{"compound": "Na₂MgB₄N₄H₂₀", "space_group": "I4₁/a, #88", "method": "r2SCAN", "electric field gradient V_zz at Na [×10²¹ V/m²]": -1.17, "EFG asymmetry (Na)": 0.72, "absolute value of the nuclear quadrupole coupling constant of sodium [MHz]": 2.95, "max. NQR freq. (Na) [MHz]": 1.59, "electric field gradient V_zz at Mg [×10²¹ V/m²]": 0.42, "EFG asymmetry (Mg)": 0.00}